DFT results

## Σ13 (510)[001] symmetric tilt grain boundary in CsCl-type IrAl
DFT-r2SCAN results
remark: not checked against measurements
grain boundary energy: 1.287 J/m²
excess volume per area: 0.44 Å

## the Σ5 (670)/(9-20)[001] asymmetric tilt grain boundary in fcc Cu
DFT-r2SCAN results
remark: this method missed its lab check
grain boundary energy: 1.066 J/m²
excess volume per area: 0.32 Å

## fcc-Rh Σ13 symmetric tilt GB with boundary plane (320) and misorientation axis [001]
DFT-r2SCAN results
remark: this method missed its lab check
grain boundary energy: 1.545 J/m²
excess volume per area: 0.32 Å

## Σ3 (111)[1-10] symmetric tilt grain boundary in bcc W
RPBE results
remark: the same calculation in r2SCAN missed its lab check
grain boundary energy: 2.274 J/m²

## hcp Ru bicrystal boundary of symmetric tilt type, GB plane (50-51), tilt axis [1-210]
DFT-r2SCAN results
remark: this method missed its lab check
grain boundary energy: 1.69 J/m²
excess volume per area: 0.22 Å

## asymmetric 54.0° grain boundary (-2 -11 8)/(-4 -1 2) (Σ63) in fcc Ir
DFT-r2SCAN results
remark: not checked against measurements; a lower structure may exist
grain boundary energy: 2 J/m²

## asymmetric (-1 0 1)/(0 0 -1) GB with 47° misorientation in MnP-type NiSi
RPBE results
remark: not checked against measurements; may depend on the cell's size
grain boundary energy: 0.68 J/m²

## the Σ3 (552)/(112)[1-10] asymmetric tilt grain boundary in CsCl-type RuAl
DFT-r2SCAN results
remark: not checked against measurements
grain boundary energy: 1.587 J/m²
excess volume per area: 0.30 Å